Calculated properties

crystal, space group, system, functional, result
TaWSi2C4, I-4, "SL with (m, n) = (1, 1)", PET-OMAD-S (machine-learned potential), formation energy 0.3 eV/atom
Si6GeCSn4, P-4m2, "SL with (m, n) = (1, 1)", GFN1-xTB (tight binding), volume 23 Å³/atom
Mn2CuCoSnGe, P-6m2, "SL with (m, n) = (1, 1)", PBE, volume 14 Å³/atom
stannic sulfide, -, "free-standing 2D crystal, bilayer, one layer rotated by 180°, S directly above S", HSE06, electron affinity 5.1 eV